Simulation summary

Task: estimate the PET-MAD-S 1.6 (machine-learned potential) result for LiBaZnF6 (space group P312).
Answer: lowest optical phonon at the zone centre (negative if imaginary) 45.58 cm⁻¹

Task: estimate the r²SCAN result for cubic Ca$_{4}$O$_{3}$ (space group P-43m).
Answer: lowest optical phonon at the zone centre (negative if imaginary) 168.2 cm⁻¹, mean lattice thermal conductivity at 300 K 15.90 W/(m K) and mean lattice thermal conductivity at 300 K with a single isotope of each element 16.29 W/(m K)

Task: estimate the GGA-PBEsol result for tetragonal Ti$_{2}$TaSi$_{2}$ (space group P4/mbm).
Answer: lowest optical phonon at the zone centre (negative if imaginary) 88.56 cm⁻¹, resistivity from phonons at 300 K (in the basal plane) 19.11 μΩ cm, resistivity from phonons at 300 K (along c) 11.64 μΩ cm, electron-phonon coupling constant λ 0.187 and electrons' mean free path at 300 K 11.05 nm

Q: What does r²SCAN give for tetragonal SnCd$_{4}$Se$_{5}$ (space group I-4) ((001)-plane biaxial strain: +2%)?
A: The lowest optical phonon at the zone centre (negative if imaginary) is 36.27 cm⁻¹, the mean electronic relative permittivity is 7.082 and the long-wavelength refractive index (mean over directions) is 2.661.